First-principles data

Calculations on hexagonal Ga₂SeS (#187) with PBE+D3(BJ) yield an energy of formation of -0.63 eV per atom.
Calculations on hexagonal K3Bi (P63/mmc) with r2SCAN meta-GGA yield an energy of formation of -0.51 eV per atom. When it is measured, the formation enthalpy is -226.5 kJ/mol.